r2SCAN predicts that vacancy-assisted iron migration in Pd2Si in P-62m (on Pd's site, paired with a vacancy of Pd) (remark: this method missed its lab check; a lower path may be missing) has an activation energy of diffusion at a fixed vacancy concentration of 0.90 eV.
PBEsol on r²SCAN geometries predicts that vacancy-assisted cadmium migration in NbSi2 in P6222 (on Si's site, paired with a vacancy of Si) (remark: the same calculation in r2SCAN missed its lab check) has an activation energy of diffusion at a fixed vacancy concentration of 0.74 eV.
r2SCAN gives vacancy-assisted chromium migration in RuSi in Pm-3m (on Si's site, paired with a vacancy of Si) (remark: this method missed its lab check) an activation energy of diffusion at a fixed vacancy concentration of 4.01 eV.
optB86b-vdW on r²SCAN geometries predicts that vacancy-assisted platinum migration in Ni3Si in Pm-3m (on Ni's site, paired with a vacancy of Ni) (remark: the same calculation in r2SCAN missed its lab check; an upper bound) has an activation energy of diffusion at a fixed vacancy concentration of 0.95 eV.
optB86b-vdW on r²SCAN geometries predicts that vacancy-assisted zinc migration in TaN in P-62m (on Ta's site, paired with a vacancy of Ta) (remark: the same calculation in r2SCAN missed its lab check; may not be converged with the cell's size) has an activation energy of diffusion at a fixed vacancy concentration of 4.11 eV.
PBEsol on r²SCAN geometries predicts that vacancy-assisted lanthanum migration in Ru2Al3 in I4/mmm (on Al's site, paired with a vacancy of Al) (remark: the same calculation in r2SCAN missed its lab check) has an activation energy of diffusion at a fixed vacancy concentration of 0.94 eV.
optB86b-vdW on r²SCAN geometries gives vacancy-assisted antimony migration in Ta2AlC in P63/mmc (on Al's site, paired with a vacancy of Al) (remark: the same calculation in r2SCAN missed its lab check) an activation energy of diffusion at a fixed vacancy concentration of 0.26 eV.
r2SCAN predicts that Pd migration by the vacancy mechanism in ScAl in Pm-3m (on Al's site, paired with a vacancy of Al) (remark: this method missed its lab check; the whole cell distorts, so it may depend on the cell's size; an upper bound) has an activation energy of diffusion at a fixed vacancy concentration of 2.58 eV.
optB86b-vdW on r²SCAN geometries gives vacancy-assisted osmium migration in ZrB2 in P6/mmm (on Zr's site, paired with a vacancy of Zr) (remark: the same calculation in r2SCAN missed its lab check; may not be converged with the cell's size) an activation energy of diffusion at a fixed vacancy concentration of 4.40 eV.
r2SCAN predicts that vacancy-assisted zinc migration in HfC in Fm-3m (on Hf's site, paired with a vacancy of Hf) (remark: this method missed its lab check) has an activation energy of diffusion at a fixed vacancy concentration of 2.82 eV.